Calculated properties

## acetic acid adsorbed on InP(100)-(2×2), ending in P dimers with one H each, associative (non-dissociative) adsorption at 0.72 nm⁻²
r2SCAN+rVV10 results
smallest interatomic distance between non-bonded adsorbate H and surface P atoms: 2.25 Å
largest change in C-O bond length on adsorption: -0.029 Å
largest change in O-H bond length on adsorption: 0.026 Å
largest change in d(C–C) from the free to the adsorbed molecule: -0.002 Å